First-principles data

formula	case	functional	energy relative to the unstrained structure [meV per atom]	mean in-plane stress σ_∥ (positive = tensile) [GPa]
cubic SrTiO3	biaxial ε_∥ = +0.8%, (001) plane	PBE	1.496	2.678